compound & symmetry & system & method & result \\
\hline
TaInS2 & P-6m2 & -1.2% uniaxial strain along [0001] & TPSS & density of states within about 0.2 eV of the Fermi level 0.329 states/eV per atom; mean Fermi velocity 5.076 10⁵ m/s; energy relative to the unstrained cell 1.338 meV/atom; uniaxial stress, positive in tension -1.729 GPa \\
Mg$_2$La$_3$Sn & Cmmm & - & r²SCAN & density of states within about 0.2 eV of the Fermi level 0.918 states/eV per atom; Drude plasma energy (mean over directions) 2.750 eV; resistivity times mean free path, ρλ (mean over directions) 20.41 10⁻¹⁶ Ω m² \\
AgInSb2 & Pmm2 & - & PBEsol & density of states within about 0.2 eV of the Fermi level 0.495 states/eV per atom; mean Fermi velocity 8.054 10⁵ m/s \\
cubic perovskite BaFeO$_3$ & - & under biaxial strain of -1.2% in the (111) plane & PBEsol & density of states within about 0.2 eV of the Fermi level 0.227 states/eV per atom; spin polarisation near the Fermi level -24.67 %; largest spin moment on one atom 2.731 μB; energy relative to the unstrained cell 4.015 meV/atom; mean in-plane stress, positive in tension -4.718 GPa \\
V$_4$InC$_2$As & P$\bar{6}$m2 & - & r²SCAN-L & density of states within about 0.2 eV of the Fermi level 0.672 states/eV per atom \\
CaRh2GaSi & I4mm & at 15 GPa & LAK & density of states within about 0.2 eV of the Fermi level 0.386 states/eV per atom \\
HfCuRhIn & F$\bar{4}$3m & - & r²SCAN & density of states within about 0.2 eV of the Fermi level 0.562 states/eV per atom; mean Fermi velocity 4.534 10⁵ m/s; Drude plasma energy (mean over directions) 4.382 eV; resistivity times mean free path, ρλ (mean over directions) 12.32 10⁻¹⁶ Ω m² \\
Sr$_2$Pt$_2$Sn & Immm & - & HSE06 & density of states within about 0.2 eV of the Fermi level 0.435 states/eV per atom \\
WRuPtPd & Pmmm & - & r²SCAN & density of states within about 0.2 eV of the Fermi level 0.805 states/eV per atom; mean Fermi velocity 3.390 10⁵ m/s \\
Pt$_2$Cu$_2$AsPS$_4$ & Cm & - & LDA & density of states within about 0.2 eV of the Fermi level 0.071 states/eV per atom \\
Ta3Ru4Al & Cmmm & - & SOGGA & density of states within about 0.2 eV of the Fermi level 0.764 states/eV per atom \\
Mg$_2$ScPd$_2$ & C2/m & uniaxial [001] strain of +0.8% & r²SCAN & density of states within about 0.2 eV of the Fermi level 0.466 states/eV per atom; energy relative to the unstrained cell 0.095 meV/atom; uniaxial stress, positive in tension -0.157 GPa \\